DFT results

Task: estimate the r2SCAN result for Rb2SrP4O12 in #82.
Answer: energy spacing of the two uppermost valence bands 0.00 eV

Q: What does r2SCAN give for Er(SO4)(OH) in #14?
A: The energy spacing of the two uppermost valence bands is 0.00 eV.

Task: estimate the r²SCAN+rVV10 result for Tl6PbCl8 in R-3.
Answer: energy spacing of the two uppermost valence bands 0.10 eV

Q: What does r2SCAN give for lead dysprosium copper selenide (PbDyCuSe3) in #62?
A: The energy spacing of the two uppermost valence bands is 0.00 eV.

Task: estimate the r2SCAN result for K2ZrF6 in C2/c.
Answer: energy spacing of the two uppermost valence bands 0.00 eV

Task: estimate the r²SCAN+rVV10 result for C7H6HgI2N2 in #14.
Answer: energy spacing of the two uppermost valence bands 0.00 eV

Q: What does r2SCAN give for SrCu2SiS4 in I-42m?
A: The energy spacing of the two uppermost valence bands is 0.74 eV.

Task: estimate the r²SCAN+rVV10 result for lithium yttrium bromide (Li3YBr6) in #5.
Answer: energy spacing of the two uppermost valence bands 0.00 eV

Q: What does r²SCAN+rVV10 give for Pb2GeI6 in #166?
A: The energy spacing of the two uppermost valence bands is 0.07 eV.

Q: What does r2SCAN give for potassium strontium beryllium fluoride (K2SrBe2F8) in #166?
A: The energy spacing of the two uppermost valence bands is 0.00 eV.

Q: What does r2SCAN give for copper scandium hafnium sulfide (CuScHfS4) in #74?
A: The energy spacing of the two uppermost valence bands is 0.00 eV.

Task: estimate the r2SCAN result for barium strontium tungsten oxide (Ba2SrWO6) in #14.
Answer: energy spacing of the two uppermost valence bands 0.00 eV

Task: estimate the r²SCAN+rVV10 result for sodium cadmium chloride (NaCd2Cl5) in #63.
Answer: energy spacing of the two uppermost valence bands 0.24 eV

Task: estimate the r²SCAN+rVV10 result for Cs3Ca2At2Br5 in #139.
Answer: energy spacing of the two uppermost valence bands 0.00 eV

Task: estimate the r²SCAN+rVV10 result for Rb2B2Se7 in C2/c.
Answer: energy spacing of the two uppermost valence bands 0.08 eV

Task: estimate the r²SCAN+rVV10 result for Cd3AsIBr2 in #6.
Answer: energy spacing of the two uppermost valence bands 0.34 eV

Task: estimate the r2SCAN result for rubidium sodium nickel phosphide (RbNaNiP2) in #63.
Answer: energy spacing of the two uppermost valence bands 0.71 eV

Q: What does r²SCAN+rVV10 give for RbZnSbBr6 in #149?
A: The energy spacing of the two uppermost valence bands is 0.75 eV.

Task: estimate the r2SCAN result for Pb2YSbO6 in #12.
Answer: energy spacing of the two uppermost valence bands 0.34 eV

Q: What does r2SCAN give for BaSeO4 in P21/c?
A: The energy spacing of the two uppermost valence bands is 0.00 eV.

Task: estimate the r2SCAN result for LiMg(NH3)2(BH4)3 in P63/m.
Answer: energy spacing of the two uppermost valence bands 0.02 eV

Task: estimate the r2SCAN result for potassium lithium lead oxide (K2Li2PbO4) in #12.
Answer: energy spacing of the two uppermost valence bands 0.03 eV

Q: What does r²SCAN+rVV10 give for rubidium silver thorium telluride (Rb2Ag2ThTe4) in #12?
A: The energy spacing of the two uppermost valence bands is 0.36 eV.

Task: estimate the r²SCAN+rVV10 result for C15H13ClO4 in #2.
Answer: energy spacing of the two uppermost valence bands 0.00 eV